Simulation summary

* YScCu2Ga2 in P-3m1, no. 164, 3 GPa: DFT (r2SCAN) a 4.225 Å, lattice parameter c 6.695 Å, calculated density 6.425 g/cc, mean nearest-neighbor separation 2.610 Å
* CaCuF6 in R-3, no. 148, (0001) in-plane biaxial strain of -0.8%: DFT (r2SCAN) (remark: doubtful: two programs disagree under PBEsol) a 4.976 Å
* Mg2SSe in R-3m, at 10 GPa: DFT (r2SCAN) a 3.634 Å, lattice parameter c 17.80 Å, calculated density 3.905 g/cc, mean nearest-neighbor separation 2.553 Å, distance from selenium to the closest atom in its first coordination shell 2.605 Å, longest Se–X distance (X = first-shell neighbor) 2.605 Å
* Mg2ZnAs2 in P3m1, no. 156: DFT (r2SCAN) a 4.140 Å, lattice parameter c 6.743 Å, calculated density 4.377 g/cc, mean nearest-neighbor separation 2.608 Å
* NaAg4Cl5 in I4/mmm: hybrid DFT (HSE06) a 3.969 Å, lattice parameter c 28.04 Å, calculated density 4.750 g/cc, mean nearest-neighbor separation 2.797 Å, distance from sodium to the closest atom in its first coordination shell 2.806 Å, longest Na–X distance (X = first-shell neighbor) 2.825 Å
* ScGe2SbSe5 in P3m1, no. 156: r2SCAN+rVV10 a 3.865 Å, lattice parameter c 17.36 Å, calculated density 5.226 g/cc, mean nearest-neighbor separation 2.656 Å
* boron antimonide in P6_3mc, no. 186: DFT (r2SCAN) a 3.694 Å, lattice parameter c 6.102 Å, calculated density 6.105 g/cc, mean nearest-neighbor separation 2.267 Å, average distance d_avg from Sb to the 4 nearest atoms 2.271 Å
* VClBr3 in Pmn2_1, no. 31, 1 GPa: r2SCAN+D3(BJ) a 7.567 Å, unit cell dimension b 6.346 Å, lattice parameter c 6.179 Å, calculated density 3.650 g/cc, mean nearest-neighbor separation 2.219 Å, distance from vanadium to the closest atom in its first coordination shell 2.136 Å